First-principles data

a-In–Ga–Zn–O with cation ratio In:Ga:Zn = 1:3:2, Ga atom (bonded to 4 O; 2.64 Å from the defect) at interstitial H (charge -1; as H on metal; nearest metals Zn at 1.8 Å, In at 1.8 Å, Ga at 2.6 Å, Zn at 2.9 Å and Zn at 3.0 Å) by r2SCAN meta-GGA (remark: such values missed their lab check; a learned potential made the glass; usually not the lowest form at this charge) → quadrupole coupling C_Q of ⁷¹Ga -16.0 MHz, field-gradient asymmetry η 0.89